tetragonal YNbO4 in I41/a, +1% biaxial strain in the (001) plane by DFT (r2SCAN) → onset of strong absorption (10 per μm) 4.704 eV, reflectance at 589 nm 14.49 %, refractive index at 589 nm 2.229, extinction coefficient at 589 nm 0.000, refractive index at 193 nm 2.511, extinction coefficient at 193 nm 0.820
Hg4 Mg3 Se2 Te5 in R3m by PBEsol+D3(BJ) (remark: doubtful: it includes the strain energy of another functional's geometry) → energy of formation -0.41 eV/atom
rock salt InSe in Fm-3m by SCAN+rVV10 → density of states within about 0.2 eV of the Fermi level 0.484 states/eV per atom, mean Fermi velocity 8.509 10⁵ m/s
Co3Pt2 in P-3m1, +1.5% biaxial strain in the (0001) plane by SOGGA11 → net moment 1.11 μB/atom
Bi1 Br1 O1, freestanding sheet by HSE06@PBE → ionization energy 7.93 eV
GdY3Cu2O8 in Amm2, -2% uniaxial strain along [010] by DFT (PBEsol) → net moment 0.50 μB/atom
C2 Cd1 Ga1 Mn4 in P-6m2, on the lattice of Mn4ZnGaC2 by DFT (r2SCAN) → mean distance to the nearest neighbour 2.142 Å, mean distance from the Cd site to its 12 nearest neighbours 2.839 Å
hcp Ta in P63/mmc by DFT (PBEsol) (remark: doubtful) → mean Fermi velocity 4.680 10⁵ m/s